Calculated properties

Ba3Al(BO3)3 in R-3 | r²SCAN | constant-volume specific heat capacity at 298 K 0.434 J g⁻¹ K⁻¹
CrSb3(PO4)6 in R3 | r²SCAN+U | constant-volume specific heat capacity at 298 K 0.542 J g⁻¹ K⁻¹
La3CuO2S3 in Pnma | r²SCAN | constant-volume specific heat capacity at 298 K 0.333 J g⁻¹ K⁻¹
BaMgTe2 in Pnma | r²SCAN+rVV10 | constant-volume specific heat capacity at 298 K 0.232 J g⁻¹ K⁻¹
ZnIn2GeN4 in I-42m | r²SCAN | constant-volume specific heat capacity at 298 K 0.352 J g⁻¹ K⁻¹
Li2CuSb in F-43m | r²SCAN | constant-volume specific heat capacity at 298 K 0.453 J g⁻¹ K⁻¹
Ca2SnSe3 in P-3m1 | r²SCAN+rVV10 | constant-volume specific heat capacity at 298 K 0.331 J g⁻¹ K⁻¹
GeS2 in I-42d | r²SCAN | constant-volume specific heat capacity at 298 K 0.480 J g⁻¹ K⁻¹
BaBi3Fe3TiO12 in R3 | r²SCAN+U | constant-volume specific heat capacity at 298 K 0.347 J g⁻¹ K⁻¹
NaC4N3 in P-1 | r²SCAN | constant-volume specific heat capacity at 298 K 1.14 J g⁻¹ K⁻¹
TaOI2 in C2/m | r²SCAN+rVV10 | constant-volume specific heat capacity at 298 K 0.201 J g⁻¹ K⁻¹
FrY3F10 in Fm-3m | r²SCAN | constant-volume specific heat capacity at 298 K 0.451 J g⁻¹ K⁻¹
Mn2Ta2O7 in C2/m | r²SCAN+U | constant-volume specific heat capacity at 298 K 0.366 J g⁻¹ K⁻¹
Mg6CdZnO8 in P4/mmm | r²SCAN | constant-volume specific heat capacity at 298 K 0.697 J g⁻¹ K⁻¹
CuAl2Cr3S8 in R3m | r²SCAN | constant-volume specific heat capacity at 298 K 0.569 J g⁻¹ K⁻¹
CaBi2MnO6 in R3 | r²SCAN+U | constant-volume specific heat capacity at 298 K 0.332 J g⁻¹ K⁻¹
Ba3MgTaNbO9 in P3m1 | r²SCAN | constant-volume specific heat capacity at 298 K 0.354 J g⁻¹ K⁻¹
NbV2O6 in P1 | r²SCAN+U | constant-volume specific heat capacity at 298 K 0.565 J g⁻¹ K⁻¹
Sr5Si2N6 in C2/c | r²SCAN | constant-volume specific heat capacity at 298 K 0.431 J g⁻¹ K⁻¹
HfZrON2 in I4mm | r²SCAN | constant-volume specific heat capacity at 298 K 0.297 J g⁻¹ K⁻¹
Li2WO3(TeO3) in P21/c | r²SCAN | constant-volume specific heat capacity at 298 K 0.441 J g⁻¹ K⁻¹
Hg2WO4 in C2/c | r²SCAN+rVV10 | constant-volume specific heat capacity at 298 K 0.215 J g⁻¹ K⁻¹
ZnInPS in R3m | r²SCAN | constant-volume specific heat capacity at 298 K 0.372 J g⁻¹ K⁻¹
HfCoAs in F-43m | r²SCAN | constant-volume specific heat capacity at 298 K 0.222 J g⁻¹ K⁻¹